Simulation summary

According to r2SCAN + defect scattering theory, interstitial Si in LuSi in Cmcm (remark: not checked against measurements) has an average residual resistivity per at.% over crystal directions, dilute limit of 45.1 μΩ cm per at.%, an a-axis residual resistivity per atomic percent in the dilute limit of 72.2 μΩ cm per at.%, a dilute-limit defect resistivity per at.% for current along b of 51.6 μΩ cm per at.% and a c-axis residual resistivity per atomic percent in the dilute limit of 11.4 μΩ cm per at.%.
At the transition-state theory on r2SCAN+rVV10 level, Mo(C6H6)2 adsorbed on a full inhibitor layer of acetic acid (bound by AcOH → C2H3O* + O* + ½ H2; 3.9 per nm²) on clean Mo(110) (cell footprint 1.54 nm², gas pressure set to 10 Pa) (remark: not checked against measurements; a structure isn't fully relaxed; with estimated vibrations) shows a log10(θ) at adsorption-desorption equilibrium for the intact molecule, 250 °C, reactions ignored of -1.8.
At the LAK on r2SCAN geometries level, an O atom (bonded to 4 In at 2.13 to 2.34 Å) in amorphous InGaZnO4 of low density (5.53 g/cm³) (defect-free, quenched sample 8) (remark: such values missed their lab check; a learned potential made the glass) shows a NQCC C_Q for ¹⁷O of 3.04 MHz.
According to PBE0-D3(BJ)/SMD//B3LYP-D4, Ge-Ge bond cleavage in GeH(GeH3)F-GeH3 (a cluster model of germanium) by HF2⁻ in aqueous solution (with 3 extra explicit water molecules and 1 M etchant, via a direct route with no adduct, other than the lowest route identified) (remark: this method missed its lab check; rough, as a constrained structure stands in for a saddle; ωB97M-V's barriers for Ge and SiGe are far above those from measured etch rates) has a Gibbs free energy barrier at 25 °C (largest rise from the reactants or any preceding minimum) of 148.6 kJ mol⁻¹.
At the optB88-vdW//rev-vdW-DF2 level, SiH3F* on Si-terminated NiSi2(111) (remark: the same calculation in rev-vdW-DF2 missed its lab check) shows an adsorption energy E_ads (negative = bound) of -0.29 eV and a formation energy referenced to gas-phase HF, SiH4 and H2 of -1.46 eV.
At the r2SCAN+rVV10 level, the reaction GeH4(g) → GeH3* + H* (dissociative adsorption) at the two atoms of one dimer (bare Si and bare Si) on clean Si(001)-2x1 with its in-plane lattice constant changed by −3.0% (2.22 nm² surface cell) shows a transition-state interatomic distance of the Ge–Si bond made in the reaction of 2.93 angstrom, a transition-state interatomic distance of the H–Si bond made in the reaction of 1.58 angstrom, a d(Ge–H) at the TS (bond cleaved) of 1.86 angstrom and a lower bound on the magnitude of the imaginary frequency at the transition state of 207 1/cm.
At the r2SCAN-D4//ωB97X-D3(BJ) level, gaseous GaMe(NMe2)2 (name: bis(dimethylamido)(methyl)gallium) (remark: this method's mean absolute error is over its lab check's limit) shows a vertical ionization potential of 6.97 eV.
At the HSE06 on r2SCAN+rVV10 geometries level, a free-standing (001) film of 6 cation layers cut from tetragonal (P42/nmc) HfO2 (indexed on a 3.6 × 3.6 × 5.2 Å cell, with 1 × (O added as a peroxide) on each face per 25 Å² cell) (remark: this method missed its lab check; it may have no barrier to the lower form; only metastable; the k-mesh can miss a band edge) shows an E_vac − E_VBM(bulk) on the side with the higher vacuum level of 9.06 eV and an E_vac − E_VBM(bulk) on the side with the lower vacuum level of 8.94 eV.
At the HSE06 on r2SCAN geometries level, an In atom (neighbours O at 2.07, 2.10, 2.11, 2.20 and 2.30 Å; nearest metal Ga at 3.10 Å; 2.27 Å from the defect) at an O vacancy (charge +1; the missing O was bonded to 1 In and 2 Ga; nearest metals Ga at 1.8 Å, Ga at 2.0 Å, In at 2.3 Å, In at 3.3 Å and Ga at 3.5 Å) in In-Ga-O in the amorphous phase (In:Ga at. ratio 1:2) (remark: not checked against measurements; a learned potential made the glass; it may ionize in a larger cell; this method's Ga and In couplings were 30 to 70% too small in two measured radicals; the isotropic part lacks core polarization; this form is never the stable one in HSE06) shows an isotropic part of the ¹¹⁵In hyperfine tensor of 215 MHz, a smallest-magnitude principal value of the ¹¹⁵In hyperfine tensor of 208 MHz, a ¹¹⁵In HFCC (intermediate-magnitude principal component) of 208 MHz and a ¹¹⁵In HFCC (largest-magnitude principal component) of 230 MHz.
According to GGA-PBEsol, a Li_Ga center in β-Ga2O3 (Ga tetrahedral site, q = -2) has a radial distance R of the 2 nearest O atoms from Li of 1.88 angstrom, a Li–O bond-stretching stiffness for each of the 2 O atoms closest to Li of 3.1 eV/Å², a distance between Li and its 3rd closest O neighbor of 1.91 angstrom, a spring constant for stretching between lithium and the 3rd closest oxygen atom of 2.6 eV/Å², a Li–O distance (4th nearest O atom) of 1.96 angstrom and a Li–O stretching force constant for the 4th nearest O atom of 1.7 eV/Å².
According to RPBE//rev-vdW-DF2, breakdown of CHCHC already adsorbed on rhodium (111) into CHC* and CH* (remark: not checked against measurements) has a surface reaction energy ΔE, each adsorbate in its own cell of -0.01 eV.
According to HSE06 ΔSCF on r2SCAN+rVV10 geometries, a surface O atom (bonded to Si, and to Hf of the adsorbate; 0.1 Å above the adsorbate-free surface's top heavy atom) beside reacted Hf(NMe2)4 (turned into C8H25HfN4 (with H from the slab, on O)) on 4H-SiC(0001), with one OH on each top Si atom (coverage 1.02 per nm²) (remark: its lab check passed, but had no case like this; an idealized termination; other products may be lower) has an O 1s binding energy (referenced to the vacuum level of the adsorbate-free surface, calibrated to one measured line) of 534.70 eV.